DFT results

Task: estimate the r2SCAN result for interstitial Pt (Pt_i) diffusion in MoSi2 (I4/mmm, no. 139) (remark: not checked against measurements; may not be converged with the cell's size).
Answer: E_sol of Pt at the highest saddle point (μ_Pt = E_bulk) 7.22 eV